crystal, space group, case, method, remark, result
sinoite (disilicon dinitride oxide), -, "Ti substitutional on Si (Ti_Si), charge -1, spin 1/2, about C1 symmetry, nucleus: Si with 1 O at 1.64 Å and 3 N at 1.67 to 1.75 Å, 2.99 Å from the atom with the most spin", PBEsol on HSE06 geometries, -, net unpaired spin inside the atomic Voronoi polyhedron 0.010 electrons
diamond cubic Si, Fd-3m, "In on Si's site next to Zn on Si's site, charge 0, spin 1/2, about Cs symmetry, nucleus: Si with 3 Si at 2.32 to 2.36 Å and 1 In at 2.54 Å, 4.56 Å from the atom with the most spin, mean of 2 alike", PBEsol on HSE06 geometries, the cell is far too small for this state, net unpaired spin inside the atomic Voronoi polyhedron 0.036 electrons
cassiterite (tin dioxide), -, "Sn-site vacancy (V_Sn), charge -2, spin 1, about Ci symmetry, nucleus: Sn with 6 O at 2.04 to 2.07 Å, 3.96 Å from the atom with the most spin, mean of 2 alike", DD-PBE0 on HSE06 geometries, this charge is never the stable one, net unpaired spin inside the atomic Voronoi polyhedron 0.000 electrons
4H-silicon carbide, -, "H–Mg complex (Hᵢ–Mg_Si), 4H polytype, charge +1, spin 1, on the quasi-cubic site of Si, about Cs symmetry, nucleus: Si with 4 C at 1.86 to 1.88 Å, 1.86 Å from the atom with the most spin, mean of 2 alike", HSE, -, net unpaired spin inside the atomic Voronoi polyhedron 0.004 electrons; local s-channel spin population (PAW-sphere projection) -0.003 electrons; p-orbital spin population in the atom's PAW sphere -0.003 electrons; atomic d spin population ρd (PAW sphere) 0.009 electrons